Formula, Space group, Theory, Remark, Result, experiment
BaCrTeO6, C2, Boltzmann equation in r2SCAN+U, without scattering by spins, "r2SCAN+U Boltzmann-transport phonon thermal conductivity anisotropy factor (highest/lowest direction) at T = 300 K 1.78; κ_lat along the lowest-conductivity axis (T = 300 K, BTE, r²SCAN+U) 2.30 W/mK; r2SCAN+U direction-averaged lattice thermal conductivity κL at 300 K 3.50 W/mK", -
dibarium ferrite, P4/mmm, Boltzmann equation in r2SCAN+U, without scattering by spins, "r2SCAN+U Boltzmann-transport phonon thermal conductivity anisotropy factor (highest/lowest direction) at T = 300 K 1.46; κ_lat along the lowest-conductivity axis (T = 300 K, BTE, r²SCAN+U) 3.88 W/mK; r2SCAN+U direction-averaged lattice thermal conductivity κL at 300 K 5.07 W/mK", -
Ta2FeMg2O8, C2/c, Boltzmann equation in r2SCAN+U, without scattering by spins, "r2SCAN+U Boltzmann-transport phonon thermal conductivity anisotropy factor (highest/lowest direction) at T = 300 K 1.52; κ_lat along the lowest-conductivity axis (T = 300 K, BTE, r²SCAN+U) 3.66 W/mK; r2SCAN+U direction-averaged lattice thermal conductivity κL at 300 K 4.53 W/mK", -
NiSO4, Cmcm, Boltzmann equation in r2SCAN+U, without scattering by spins, "r2SCAN+U Boltzmann-transport phonon thermal conductivity anisotropy factor (highest/lowest direction) at T = 300 K 1.40; κ_lat along the lowest-conductivity axis (T = 300 K, BTE, r²SCAN+U) 9.43 W/mK; Tr(κph)/3 at 300 K from the phonon Boltzmann equation at the r2SCAN+U level 10.71 W/mK", -
NiSn(BO3)2, R-3, Boltzmann equation in r2SCAN+U, without scattering by spins, "r2SCAN+U Boltzmann-transport phonon thermal conductivity anisotropy factor (highest/lowest direction) at T = 300 K 1.25; κ_lat along the lowest-conductivity axis (T = 300 K, BTE, r²SCAN+U) 14.60 W/mK; Tr(κph)/3 at 300 K from the phonon Boltzmann equation at the r2SCAN+U level 17.08 W/mK", -
fingerite (V6Cu11O26), -, Boltzmann equation in r2SCAN+U, without scattering by spins, "r2SCAN+U Boltzmann-transport phonon thermal conductivity anisotropy factor (highest/lowest direction) at T = 300 K 1.71; κ_lat along the lowest-conductivity axis (T = 300 K, BTE, r²SCAN+U) 1.42 W/mK; Tr(κph)/3 at 300 K from the phonon Boltzmann equation at the r2SCAN+U level 1.94 W/mK; orientationally averaged lattice contribution to the thermal conductivity for a crystallite size of 50 nm at 300 K (DFT+U, r2SCAN functional) 1.5 W/mK", -
tetragonal copper chromite, I4_1/amd, Boltzmann equation in r2SCAN+U, without scattering by spins, "r2SCAN+U Boltzmann-transport phonon thermal conductivity anisotropy factor (highest/lowest direction) at T = 300 K 1.14; κ_lat along the lowest-conductivity axis (T = 300 K, BTE, r²SCAN+U) 6.13 W/mK; r2SCAN+U direction-averaged lattice thermal conductivity κL at 300 K 6.72 W/mK", -
MnBa2O3, C2/c, Boltzmann equation in r2SCAN+U, without scattering by spins, "r2SCAN+U Boltzmann-transport phonon thermal conductivity anisotropy factor (highest/lowest direction) at T = 300 K 1.27; κ_lat along the lowest-conductivity axis (T = 300 K, BTE, r²SCAN+U) 1.70 W/mK; r2SCAN+U direction-averaged lattice thermal conductivity κL at 300 K 1.93 W/mK", -
Cu11Y6O24, P-1, Boltzmann equation in r2SCAN+U, without scattering by spins, "r2SCAN+U Boltzmann-transport phonon thermal conductivity anisotropy factor (highest/lowest direction) at T = 300 K 1.38; κ_lat along the lowest-conductivity axis (T = 300 K, BTE, r²SCAN+U) 9.78 W/mK; r2SCAN+U direction-averaged lattice thermal conductivity κL at 300 K 11.65 W/mK", -
SrCu2O3, Cmmm, Boltzmann equation in r2SCAN+U, without scattering by spins, "r2SCAN+U Boltzmann-transport phonon thermal conductivity anisotropy factor (highest/lowest direction) at T = 300 K 2.75; κ_lat along the lowest-conductivity axis (T = 300 K, BTE, r²SCAN+U) 4.62 W/mK; r2SCAN+U direction-averaged lattice thermal conductivity κL at 300 K 8.64 W/mK", -
CoNb2O6, Pbcn, Boltzmann equation in r2SCAN+U, without scattering by spins, r2SCAN+U Boltzmann-transport phonon thermal conductivity anisotropy factor (highest/lowest direction) at T = 300 K 1.43; lattice thermal conductivity along the least conductive direction at 300 K (r2SCAN+U) 4.82 W/mK; Tr(κph)/3 at 300 K from the phonon Boltzmann equation at the r2SCAN+U level 5.53 W/mK, -
MgCoTiP3O12, R3c, Boltzmann equation in r2SCAN+U, without scattering by spins, "r2SCAN+U Boltzmann-transport phonon thermal conductivity anisotropy factor (highest/lowest direction) at T = 300 K 1.18; κ_lat along the lowest-conductivity axis (T = 300 K, BTE, r²SCAN+U) 2.69 W/mK; r2SCAN+U direction-averaged lattice thermal conductivity κL at 300 K 3.01 W/mK", -
alpha-cobalt metavanadate, -, Boltzmann equation in r2SCAN+U, without scattering by spins, "r2SCAN+U Boltzmann-transport phonon thermal conductivity anisotropy factor (highest/lowest direction) at T = 300 K 2.55; κ_lat along the lowest-conductivity axis (T = 300 K, BTE, r²SCAN+U) 2.65 W/mK; r2SCAN+U direction-averaged lattice thermal conductivity κL at 300 K 4.68 W/mK", -
NbFeMg30O32, P4/mmm, Boltzmann equation in r2SCAN+U, without scattering by spins, r2SCAN+U Boltzmann-transport phonon thermal conductivity anisotropy factor (highest/lowest direction) at T = 300 K 1.02; lattice thermal conductivity along the least conductive direction at 300 K (r2SCAN+U) 18.5 W/mK; Tr(κph)/3 at 300 K from the phonon Boltzmann equation at the r2SCAN+U level 18.68 W/mK, -
manganese dioxide, P-31m, Boltzmann equation in r2SCAN+U, without scattering by spins, "r2SCAN+U Boltzmann-transport phonon thermal conductivity anisotropy factor (highest/lowest direction) at T = 300 K 1.01; κ_lat along the lowest-conductivity axis (T = 300 K, BTE, r²SCAN+U) 37.54 W/mK; Tr(κph)/3 at 300 K from the phonon Boltzmann equation at the r2SCAN+U level 37.75 W/mK; orientationally averaged lattice contribution to the thermal conductivity for a crystallite size of 20 nm at 300 K (DFT+U, r2SCAN functional) 9.84 W/mK", MnO2 (phase not stated): thermal conductivity 7.234 W/(m K) (298 K)
VMgO2, R-3m, Boltzmann equation in r2SCAN+U, without scattering by spins, "r2SCAN+U Boltzmann-transport phonon thermal conductivity anisotropy factor (highest/lowest direction) at T = 300 K 1.09; κ_lat along the lowest-conductivity axis (T = 300 K, BTE, r²SCAN+U) 30.14 W/mK; Tr(κph)/3 at 300 K from the phonon Boltzmann equation at the r2SCAN+U level 31.00 W/mK; orientationally averaged lattice contribution to the thermal conductivity for a crystallite size of 20 nm at 300 K (DFT+U, r2SCAN functional) 11.6 W/mK", -
CuZn2(AsO4)2, P-1, Boltzmann equation in r2SCAN+U, without scattering by spins, "r2SCAN+U Boltzmann-transport phonon thermal conductivity anisotropy factor (highest/lowest direction) at T = 300 K 2.07; κ_lat along the lowest-conductivity axis (T = 300 K, BTE, r²SCAN+U) 3.68 W/mK; Tr(κph)/3 at 300 K from the phonon Boltzmann equation at the r2SCAN+U level 5.78 W/mK; orientationally averaged lattice contribution to the thermal conductivity for a crystallite size of 50 nm at 300 K (DFT+U, r2SCAN functional) 3.4 W/mK", -
TiCu6O8, I422, Boltzmann equation in r2SCAN+U, without scattering by spins, "r2SCAN+U Boltzmann-transport phonon thermal conductivity anisotropy factor (highest/lowest direction) at T = 300 K 1.00; κ_lat along the lowest-conductivity axis (T = 300 K, BTE, r²SCAN+U) 6.71 W/mK; r2SCAN+U direction-averaged lattice thermal conductivity κL at 300 K 6.72 W/mK", -
manganese chromite, Fd-3m, Boltzmann equation in r2SCAN+U, without scattering by spins, "r2SCAN+U Boltzmann-transport phonon thermal conductivity anisotropy factor (highest/lowest direction) at T = 300 K 1.00; κ_lat along the lowest-conductivity axis (T = 300 K, BTE, r²SCAN+U) 36.01 W/mK; r2SCAN+U direction-averaged lattice thermal conductivity κL at 300 K 36.0 W/mK", -
copper molybdate-III, -, Boltzmann equation in r2SCAN+U, without scattering by spins, "r2SCAN+U Boltzmann-transport phonon thermal conductivity anisotropy factor (highest/lowest direction) at T = 300 K 3.66; κ_lat along the lowest-conductivity axis (T = 300 K, BTE, r²SCAN+U) 2.26 W/mK; Tr(κph)/3 at 300 K from the phonon Boltzmann equation at the r2SCAN+U level 5.76 W/mK", -
FeV3(PO4)6, R3, Boltzmann equation in r2SCAN+U, without scattering by spins, "r2SCAN+U Boltzmann-transport phonon thermal conductivity anisotropy factor (highest/lowest direction) at T = 300 K 1.13; κ_lat along the lowest-conductivity axis (T = 300 K, BTE, r²SCAN+U) 1.62 W/mK; r2SCAN+U direction-averaged lattice thermal conductivity κL at 300 K 1.76 W/mK", -
NiCu2TeO6, I2_12_12_1, Boltzmann equation in r2SCAN+U, without scattering by spins, "r2SCAN+U Boltzmann-transport phonon thermal conductivity anisotropy factor (highest/lowest direction) at T = 300 K 1.07; κ_lat along the lowest-conductivity axis (T = 300 K, BTE, r²SCAN+U) 1.31 W/mK; Tr(κph)/3 at 300 K from the phonon Boltzmann equation at the r2SCAN+U level 1.37 W/mK; orientationally averaged lattice contribution to the thermal conductivity for a crystallite size of 20 nm at 300 K (DFT+U, r2SCAN functional) 1.07 W/mK", -
InMnTeO6, Pc, Boltzmann equation in r2SCAN+U, without scattering by spins, "r2SCAN+U Boltzmann-transport phonon thermal conductivity anisotropy factor (highest/lowest direction) at T = 300 K 1.41; κ_lat along the lowest-conductivity axis (T = 300 K, BTE, r²SCAN+U) 6.36 W/mK; Tr(κph)/3 at 300 K from the phonon Boltzmann equation at the r2SCAN+U level 7.27 W/mK", -
dolomite-type MnSnB2O6, -, Boltzmann equation in r2SCAN+U, without scattering by spins, "r2SCAN+U Boltzmann-transport phonon thermal conductivity anisotropy factor (highest/lowest direction) at T = 300 K 1.54; κ_lat along the lowest-conductivity axis (T = 300 K, BTE, r²SCAN+U) 8.01 W/mK; Tr(κph)/3 at 300 K from the phonon Boltzmann equation at the r2SCAN+U level 10.91 W/mK; orientationally averaged lattice contribution to the thermal conductivity for a crystallite size of 20 nm at 300 K (DFT+U, r2SCAN functional) 4.01 W/mK", -
VGa2O4, Imma, Boltzmann equation in r2SCAN+U, without scattering by electrons or spins, r2SCAN+U Boltzmann-transport phonon thermal conductivity anisotropy factor (highest/lowest direction) at T = 300 K 1.12; lattice thermal conductivity along the least conductive direction at 300 K (r2SCAN+U) 22.9 W/mK; Tr(κph)/3 at 300 K from the phonon Boltzmann equation at the r2SCAN+U level 23.83 W/mK, -
farringtonite-type cobalt phosphate, P2_1/c, Boltzmann equation in r2SCAN+U, without scattering by spins, "r2SCAN+U Boltzmann-transport phonon thermal conductivity anisotropy factor (highest/lowest direction) at T = 300 K 1.73; κ_lat along the lowest-conductivity axis (T = 300 K, BTE, r²SCAN+U) 2.86 W/mK; r2SCAN+U direction-averaged lattice thermal conductivity κL at 300 K 3.79 W/mK", -
huntite-type NdCr3B4O12, -, Boltzmann equation in r2SCAN+U, without scattering by spins, r2SCAN+U Boltzmann-transport phonon thermal conductivity anisotropy factor (highest/lowest direction) at T = 300 K 1.01; lattice thermal conductivity along the least conductive direction at 300 K (r2SCAN+U) 8.00 W/mK; Tr(κph)/3 at 300 K from the phonon Boltzmann equation at the r2SCAN+U level 8.04 W/mK, -
Mn5O8, C2/m, Boltzmann equation in r2SCAN+U, without scattering by spins, "r2SCAN+U Boltzmann-transport phonon thermal conductivity anisotropy factor (highest/lowest direction) at T = 300 K 1.71; κ_lat along the lowest-conductivity axis (T = 300 K, BTE, r²SCAN+U) 9.61 W/mK; Tr(κph)/3 at 300 K from the phonon Boltzmann equation at the r2SCAN+U level 13.74 W/mK; orientationally averaged lattice contribution to the thermal conductivity for a crystallite size of 20 nm at 300 K (DFT+U, r2SCAN functional) 4.85 W/mK", -
ZnCuRaF7, P2_1/c, Boltzmann equation in r2SCAN+U, without scattering by spins, "r2SCAN+U Boltzmann-transport phonon thermal conductivity anisotropy factor (highest/lowest direction) at T = 300 K 1.14; κ_lat along the lowest-conductivity axis (T = 300 K, BTE, r²SCAN+U) 1.74 W/mK; r2SCAN+U direction-averaged lattice thermal conductivity κL at 300 K 1.84 W/mK", -
beryllium ferrite, Pnma, Boltzmann equation in r2SCAN+U, without scattering by spins, "r2SCAN+U Boltzmann-transport phonon thermal conductivity anisotropy factor (highest/lowest direction) at T = 300 K 1.55; κ_lat along the lowest-conductivity axis (T = 300 K, BTE, r²SCAN+U) 8.14 W/mK; Tr(κph)/3 at 300 K from the phonon Boltzmann equation at the r2SCAN+U level 10.71 W/mK", -
NiZnGe2O6, C2/c, Boltzmann equation in r2SCAN+U, without scattering by spins, "r2SCAN+U Boltzmann-transport phonon thermal conductivity anisotropy factor (highest/lowest direction) at T = 300 K 2.00; κ_lat along the lowest-conductivity axis (T = 300 K, BTE, r²SCAN+U) 4.99 W/mK; Tr(κph)/3 at 300 K from the phonon Boltzmann equation at the r2SCAN+U level 6.98 W/mK", -
wolframite-type MnMoO4, P2/c, Boltzmann equation in r2SCAN+U, without scattering by spins, "r2SCAN+U Boltzmann-transport phonon thermal conductivity anisotropy factor (highest/lowest direction) at T = 300 K 2.62; κ_lat along the lowest-conductivity axis (T = 300 K, BTE, r²SCAN+U) 2.73 W/mK; Tr(κph)/3 at 300 K from the phonon Boltzmann equation at the r2SCAN+U level 4.76 W/mK; orientationally averaged lattice contribution to the thermal conductivity for a crystallite size of 50 nm at 300 K (DFT+U, r2SCAN functional) 3.5 W/mK", -